DFT results

Formula; Case; Functional; Remark; Result
AlN(10-10), with one NH2 on each top Al and one H on each top N; "surface N atom (bonded to 2 H and Al, and to Al of the adsorbate; donating 2 H bonds to N; level with the adsorbate-free surface's top heavy atom) beside the adsorbed product of the step N-AlMe2* + NH3 → N-AlMe(NH2)* + CH4 (earlier: AlMe3 monomer binds at N-H and loses Me as CH4), coverage 1.08 per nm²"; PBEsol ΔSCF on r2SCAN+rVV10 geometries; "its lab check passed, but had no case like this; the product may have lower forms"; "N 1s core-level binding energy (CLBE, from the surface's pre-adsorption vacuum level, aligned to one measured peak) 402.60 eV; N 1s binding energy shift relative to the substrate peak 1.66 eV"
(101) face of alpha-cristobalite SiO2 carrying 4.9 hydroxyls per square nanometre as single silanols; "N atom (in C6H19N3OTa; bonded to 2 C and Ta; N-C 1.46 Å, N-Ta 1.98 Å; one of 2 alike) of the adsorbed product of the step O-Ta(NMe2)4* + H2O → O-Ta(NMe2)3(OH)* + HNMe2 (earlier: Ta(NMe2)5 binds at O-H and loses NMe2 as HNMe2), surface concentration Γ = 0.61 nm⁻²"; r2SCAN ΔSCF on r2SCAN+rVV10 geometries; "its lab check passed, but had no case like this; the product may have lower forms"; N 1s core-level binding energy (CLBE, from the surface's pre-adsorption vacuum level, aligned to one measured peak) 404.03 eV
bare W(110); "N atom (in C8H23N4Ti; bonded to 2 C and Ti, and to W of the surface; one of 3 alike) of reacted Ti(NMe2)4 (split into C8H23N4Ti (on W) and H (on W)), coverage 0.88 per nm²"; r2SCAN ΔSCF on r2SCAN+rVV10 geometries; "its lab check passed, but had no case like this; other products may be lower"; BE(N 1s) relative to the Fermi edge with single-line experimental calibration 398.83 eV
clean RuAl(110) surface; N atom (bonded to 2 Ru and Al of the surface) of adsorbed atomic N, surface concentration Γ = 1.00 nm⁻²; RPBE ΔSCF on r2SCAN+rVV10 geometries; its lab check passed, but had no case like this; BE(N 1s) relative to the Fermi edge with single-line experimental calibration 396.98 eV